DFT results

When an O atom (bonded to 2 In and 2 Zn; 3.22 Å from the defect) at interstitial H (charge +1; as a hydroxyl; nearest metals Ga at 2.4 Å, In at 2.7 Å, Ga at 2.8 Å, Zn at 2.9 Å and In at 3.5 Å) in amorphous InGaZnO4 of low density (5.53 g/cm³) is calculated with LAK on r2SCAN geometries (remark: such values missed their lab check; a learned potential made the glass; the sign means little, as η is near 1), the electric quadrupole coupling constant C_Q of the O-17 nucleus is -2.63 MHz.
We ran LAK on r2SCAN geometries on an O atom (bonded to 3 In and 1 Ga; 3.29 Å from the defect) at interstitial H (charge -1; as a hydroxyl; nearest metals Zn at 2.4 Å, Zn at 2.6 Å, Ga at 2.7 Å, In at 2.8 Å and In at 2.8 Å) in a-In–Ga–Zn–O with cation ratio In:Ga:Zn = 4:2:3 (remark: such values missed their lab check; a learned potential made the glass; metals trap two of the electrons, and in HSE06 such forms are almost never as stable as charge +1) and found that its electric quadrupole coupling constant C_Q of the O-17 nucleus is -2.89 MHz.